crystal, space group, system, method, remark, result, measured
YIrZn, Cmcm, -, HISS, -, DOS near EF (about ±0.2 eV) 0.383 states/eV per atom, -
Mg4ZnSe5, I-4m2, -, r²SCAN, -, E_form -1.33 eV per atom, -
LiSi2As3, Imm2, -, r²SCAN, -, lowest zone-center optical phonon frequency (negative if imaginary) 61.85 cm^-1, -
beta-BeO, -, +0.5% uniaxial strain along [001], r2SCAN0, -, computed Eg (direct) 10.36 eV, "unstrained BeO (P63mc): band gap 10.59 eV (ground-state structure, not zinc-blende; at Γ)"
PbWS4, P1, -, HSE06, -, computed bandgap 0.00 eV, -
Ru2NiAl3, Cmmm, -, rSCAN, doubtful: it includes the strain energy of another functional's geometry, E_form -0.78 eV per atom, -
K2ZrCl2I4, C2/m, -, HSE06, -, computed Eg (direct) 2.764 eV; harmonic mean of the directional hole effective masses 1.060 m₀, -
zinc-blende AlP, F-43m, "+3% biaxial strain in the (111) plane, other dimensions held", GFN1-xTB (tight binding), -, E_strained − E_unstrained 18.50 meV per atom; average in-plane stress (tensile positive) 4.348 GPa, -